Computed values

Mo1 N2 Ti1 in P-3m1 was studied in DFT-PBE, where its lowest optical phonon at the zone centre (negative if imaginary) equals 221.8 cm⁻¹.
Within DFT (LDA), a 2D form of As1 N1 in Cmc2_1 (number of layers: 2) is found to have a cleavage energy of 0.34 J/m².
Within DFT-PBE, the point defect V_N× in C1 N1 Ti2 in P4/mmm (32-atom cell, chemical potentials of the pure elements) is found to have a formation energy of 2.68 eV.
the (0001) In2 S3 surface in R-3c (8.8 Å thick film) was studied in HSE06@PBE, where its calculated smallest direct gap equals 2.720 eV. Experimentally, bulk In2 S3 (β, I41/amd) has a smallest direct gap of 2.03 eV (300 K, optical).
Within DFT-PBEsol, the (001) Cu2 Pt1 surface in I4/mmm (14.7 Å thick film) is found to have a mean distance to the nearest neighbour of 2.529 Å, a distance between the film's outermost nuclei of 13.32 Å and a shortest distance between two atoms of 2.470 Å.
Mo substituting for Zr in ZrTi2 in P-6m2 (1 in 12) was studied in rev-vdW-DF2 (remark: doubtful: it includes the strain energy of another functional's geometry), where its substitution energy equals 0.08 eV.
Within DFT (LDA), a (110) film of IrV (about 8 Å thick, with Pt for the outermost Ir) is found to have a density of states within about 0.2 eV of the Fermi level of 1.354 states/eV per atom and a largest spin moment on one atom of 0.000 μB.
Within DFT-PBEsol, H1 Na1 in Fm-3m is found to have a calculated smallest direct gap of 4.527 eV.
The point defect Ge_Si× (4-fold site) in ordered Ge0.5Si2.5N4 in R-3m (28-atom simulation cell) was studied in DFT-PBEsol, where its mean outward shift of the defect site's first shell of neighbours equals 0.067 Å and its largest shift of a host atom equals 0.080 Å.
Within DFT-PBE, the (11-20) ordered GaP0.5As0.5 surface in P3m1 (4.0 Å thick film) is found to have an ionization energy of 5.62 eV.
Within DFT-PBE, the (11-20) As1 P1 Si1 Zn1 surface in R3m (3.9 Å thick film) is found to have a mean distance to the nearest neighbour of 2.256 Å, a distance between the film's outermost nuclei of 3.031 Å and a shortest distance between two atoms of 2.147 Å.
The point defect H_i× in Sc1 Si1 Zn1 in P-6m2 (36-atom simulation cell) was studied in DFT-PBE, where its density of states within about 0.4 eV of the Fermi level equals 0.419 states/eV per atom.
The point defect V_Sn× in rutile SnO2 (24-atom simulation cell) was studied in SCAN (remark: doubtful), where its calculated widest gap near the Fermi level equals 0.807 eV. Measurements on SnO2 (P42/mnm) find a band gap of 3.7 eV (n-type).
the (010) ordered Na0.5Li0.5YSe2 surface in C2/m (8.1 Å thick film) was studied in DFT-PBEsol, where its mean distance to the nearest neighbour equals 2.692 Å, its distance between the film's outermost nuclei equals 6.353 Å and its shortest distance between two atoms equals 2.555 Å.
Within DFT-PBE, the (11-20) surface of HfNbCN in P3m1 (4.6 Å film) (remark: doubtful: it includes the strain energy of another functional's geometry) is found to have a surface energy of 3.08 J/m².
A neutral C-on-N antisite in Hf2CN in R-3m (28-atom cell) was studied in DFT (LDA), where its density of states within about 0.4 eV of the Fermi level equals 0.225 states/eV per atom.
the (001) B-Ta2O5 surface (5.4 Å thick film) was studied in DFT-r2SCAN, where its ionization energy equals 7.81 eV.
A 2D form of rhombohedral InSe (number of layers: 2) was studied in DFT (LDA), where its electron effective mass equals 0.15 electron masses.
Within DFT-PBEsol, the (110) C5 W6 surface in C2/m (13.1 Å thick film) is found to have a work function of 4.35 eV.
Within PET-OMAD-S+D3(BJ) (machine-learned potential), a 2D form of Ag1 I4 In1 in P2/m (number of layers: 2) is found to have a cleavage energy of 0.44 J/m².
Within DFT-r2SCAN, ordered Mg0.5Zn0.5O in P4/mmm is found to have a highest zone-centre vibration of the computed cell of 515.2 cm⁻¹ and an energy of mixing from ZnO and MgO in the Fm-3m structure of -4.585 meV/atom.
PbCdSnTe3 in P3m1 was studied in PET-MAD-S 1.6 (machine-learned potential), where its volume equals 31.8 Å³ per atom.
Within DFT-PBEsol, a film, in (100) orientation, of Sb1 Sn1 (roughly 15 Å in thickness, outermost Sn sites occupied by Si) is found to have a work function of 4.58 eV.
Within DFT-PBEsol, Co1 Mn1 N2 in R3m is found to have a volume of 9.3 Å³ per atom.
ordered In0.5AlGa0.5O3 in R3 was studied in MACE-MPA-0+D3(BJ) (machine-learned potential), where its elastic Debye temperature equals 664.5 K.
Within DFT-PBE, the point defect Mn_Fe in B2 Fe1 Ni1 in Pmn2_1 (25% Mn doping) is found to have a density of states within about 0.4 eV of the Fermi level of 0.515 states/eV per atom, a spin polarisation near the Fermi level of -25.86 %, a net spin moment of the cell of 2.967 μB and a largest spin moment on one atom of 1.131 μB.
Within DFT-PBEsol, the (11-20) Bi1 Ga2 P1 surface in R3m (8.4 Å thick film) is found to have an ionization energy of 4.55 eV.
ordered In0.75Al0.25N in Pm was studied in GFN1-xTB (tight binding), where its volume equals 16.1 Å³ per atom.
The (101) surface of SrFe2As2 in I4/mmm (3.8 Å film) was studied in WC (remark: doubtful), where its electron affinity equals 4.15 eV.
Within PBE+D3(BJ), the point defect P_Se in Pt1 Se1 Te1 in P3m1 (16.7% P doping) is found to have a lattice constant a of 3.902 Å, a lattice constant c of 4.871 Å, a mean distance from the doped site to its 3 nearest neighbours of 2.451 Å and a change in volume per atom of -1.668 %.
Within WC, Cl substituting for O (next to 2 Hf) in Ba2HfZrO6 in P4/mmm (1 in 18) (remark: doubtful: it includes the strain energy of another functional's geometry) is found to have a substitution energy of 4.46 eV.
A sheet of MoW3S4Se4 was studied in GFN1-xTB (tight binding), where its calculated band gap equals 1.89 eV.